DFT results

formula  space group  system  experimental value  functional  calculated minimum vertical band gap [eV]
KSbO<sub>2</sub>  #15  -  -  DSH  4.080
Al2Se5  I4/m  on the lattice of In2Se5  -  GGA-PBEsol  1.615
CuHg<sub>2</sub>AlS<sub>4</sub>  #121  -  -  r²SCANh+SOC  1.290
Ba<sub>2</sub>LaBiO<sub>6</sub>  #225  -  Ba2LaBiO6 (monoclinic double perovskite, C2/m): optical gap 1.77 eV (powder, diffuse reflectance)  HSE  4.195
CClF3  Cmc21  -  -  HSE06+D3  8.694
LiSr<sub>4</sub>B<sub>3</sub>N<sub>6</sub>  #229  -  -  optB88-vdW  2.998
B4 MgSe  -  -0.75% axial strain in the [11-20] direction  unstrained MgSe (zinc blende, F-43m): band gap 4.05 eV (300 K)  DFT-LDA  2.578
Au<sub>2</sub>TiF<sub>6</sub>  #162  in the unit cell of Ag<sub>2</sub>TiF<sub>6</sub>  -  HSE  2.510